Computed values

the reaction CH3OH* → CH2OH* + H* on Mo(110) precovered with 1.7 PhEt per nm², 1.75 nm² cell, PhEt: ethylbenzene by RPBE//rev-vdW-DF2 (remark: the search may have missed a lower arrangement of the layer) => reverse barrier referenced to the products adsorbed separately 1.20 eV